Simulation summary

According to CHGNet 0.3.0 (machine-learned potential), a sheet of Hf2SSe3 (+3% biaxial strain in its plane) has a lowest optical phonon frequency at Γ (imaginary shown as negative) of 21.20 cm^-1. At the PET-MAD-S 1.6 (machine-learned potential) level, rock-salt ScN (+1.5% uniaxial strain parallel to [001]) shows a lowest optical phonon frequency at Γ (imaginary shown as negative) of 318.1 cm^-1. At the PBE level, tetragonal perovskite PbTiO3 (-3% uniaxial strain parallel to [100]) shows a lowest optical phonon frequency at Γ (imaginary shown as negative) of 92.64 cm^-1. At the PW91 level, CaF2-type CoSi2 (pressure: 3 GPa) shows a lowest optical phonon frequency at Γ (imaginary shown as negative) of 330.3 cm^-1. At the WC level, t-HfO2 (biaxial ε∥ = +1%, (110) plane) shows a lowest optical phonon frequency at Γ (imaginary shown as negative) of 78.30 cm^-1. At the PBE+D3(BJ) level, AlN shows a lowest optical phonon frequency at Γ (imaginary shown as negative) of 237.1 cm^-1 and an average ε∞ of 4.500. When it is measured, the electronic permittivity is 4.6. According to RPBE+D4, Mg2ZnO3 (space group P-3m1) (-2.4% uniaxial strain parallel to [0001]) has a lowest optical phonon frequency at Γ (imaginary shown as negative) of 144.1 cm^-1, an average ε∞ of 3.727, a polarization-averaged long-wavelength refractive index of 1.931 and an optical birefringence (extraordinary minus ordinary) of -0.034. According to PET-OMat-S (machine-learned potential), Nb4Zn3Al6Si3 (space group Pmm2) has a lowest optical phonon frequency at Γ (imaginary shown as negative) of 98.37 cm^-1. At the PBEsol level, cubic ZrOS shows a lowest optical phonon frequency at Γ (imaginary shown as negative) of 138.2 cm^-1. According to PBE, CaY (space group Pm-3m) (-2% uniaxial strain parallel to [110]) has a lowest optical phonon frequency at Γ (imaginary shown as negative) of 170.9 cm^-1. According to PET-OMAD-S (machine-learned potential), Ga3Al3AsSb5 (space group P3m1) has a lowest optical phonon frequency at Γ (imaginary shown as negative) of 29.71 cm^-1. At the GFN1-xTB (tight binding) level, B2NP (space group R3m) (biaxial ε∥ = -2.4%, (0001) plane) shows a lowest optical phonon frequency at Γ (imaginary shown as negative) of 280.3 cm^-1. According to SevenNet-0 (machine-learned potential), TiCo2Al (space group P4/mmm) (-2.4% uniaxial strain along [001], other dimensions held) has a lowest optical phonon frequency at Γ (imaginary shown as negative) of 128.2 cm^-1. According to SevenNet-l3i5 (machine-learned potential), ordered Ge0.2Si0.8C (space group I-4) has a lowest optical phonon frequency at Γ (imaginary shown as negative) of 240.7 cm^-1. At the Tersoff (force field) level, GeSi2 (space group Imma) (at 4.5 GPa) shows a lowest optical phonon frequency at Γ (imaginary shown as negative) of 159.5 cm^-1. According to PW91, WP (space group P-6m2) has a lowest optical phonon frequency at Γ (imaginary shown as negative) of 384.1 cm^-1. According to LDA, SnGe3Se2Te2 (space group Pm) has a lowest optical phonon frequency at Γ (imaginary shown as negative) of 23.24 cm^-1. According to PET-OMat-S (machine-learned potential), Mo2VN3 (space group P-6) has a lowest optical phonon frequency at Γ (imaginary shown as negative) of 149.6 cm^-1. According to PBEsol, InGa2AlP4 (space group P-4m2) (+4.5% uniaxial strain along [001], other dimensions held) has a lowest optical phonon frequency at Γ (imaginary shown as negative) of 69.44 cm^-1. At the MACE-MPA-0 (machine-learned potential) level, Ba2TaTiO6 (space group P4/mmm) shows a lowest optical phonon frequency at Γ (imaginary shown as negative) of 96.76 cm^-1. According to SevenNet-l3i5 (machine-learned potential), Ga4P3As (space group P-4m2) (-2.4% biaxial strain in the (001) plane, other dimensions held) has a lowest optical phonon frequency at Γ (imaginary shown as negative) of 72.03 cm^-1. According to MACE-MPA-0 (machine-learned potential), Pb2HfSnO6 (space group I4mm) has a lowest optical phonon frequency at Γ (imaginary shown as negative) of -78.37 cm^-1. At the PET-MAD-S 1.6 (machine-learned potential) level, a 2D slab of ordered Zn0.5Hg0.5Br2 (+3.6% equibiaxial in-plane strain) shows a lowest optical phonon frequency at Γ (imaginary shown as negative) of 32.09 cm^-1. According to rev-vdW-DF2, PdSeS (space group P21/c) has a lowest optical phonon frequency at Γ (imaginary shown as negative) of 17.85 cm^-1. According to PET-MAD-S 1.6 (machine-learned potential), WTiSi2 (space group Pm) (remark: doubtful: it relaxed to a cell whose proportions differ from the given one's by over 8%) has a lowest optical phonon frequency at Γ (imaginary shown as negative) of 86.45 cm^-1. According to MACE-MPA-0 (machine-learned potential), Nb2MnB2 (space group P4/mbm) has a lowest optical phonon frequency at Γ (imaginary shown as negative) of 140.5 cm^-1. At the MACE-MPA-0 (machine-learned potential) level, Ca2ScNbO6 (space group P4/mmm) shows a lowest optical phonon frequency at Γ (imaginary shown as negative) of -170.4 cm^-1. At the PBEsol level, ordered Sc0.5In0.5N (space group R-3m) (-2.25% uniaxial strain parallel to [0001]) shows a lowest optical phonon frequency at Γ (imaginary shown as negative) of 143.3 cm^-1 and an average ε∞ of 9.069. According to PBEsol, ordered Nb0.5Ta0.5 (space group Cmmm) has a lowest optical phonon frequency at Γ (imaginary shown as negative) of 119.8 cm^-1. According to PET-OMat-S (machine-learned potential), dhcp Al (biaxial ε∥ = +3%, (0001) plane) has a lowest optical phonon frequency at Γ (imaginary shown as negative) of 85.30 cm^-1. At the LDA level, 1T-PtSe2 (biaxial ε∥ = +2%, (0001) plane) shows a lowest optical phonon frequency at Γ (imaginary shown as negative) of 163.6 cm^-1. According to PET-OMat-S (machine-learned potential), TaAs (space group I4_1md) has a lowest optical phonon frequency at Γ (imaginary shown as negative) of 122.1 cm^-1.